DFT results

At the r²SCAN level, SmIrSb in Pnma shows a G-modulus of 53 GPa and a Young's modulus E of 141 GPa. According to r²SCAN, SrMg2Zn3 in Cmmm (spin-orbit: if heavy) has an ω_log of 13.2 meV and a λ × mean-squared phonon energy from r2SCAN (SOC correction included, if any) of 94 meV². According to r2SCAN+rVV10, Lu7Ni2Te2 in No. 44 has a magnetization M of 0.00 Bohr magnetons per atom. According to r²SCAN, SrMg2Ga2N4 in No. 83 has a density ρ of 4.78 g/cm^3, a decomposition energy ΔEd (compound minus competing phases) of -31 meV/atom and a cohesive energy of 4.17 eV atom⁻¹. As measured, SrMg2Ga2N4 (tetragonal, I4/m) has a density of 4.77 g/cm³ (173 K, calculated from X-ray cell).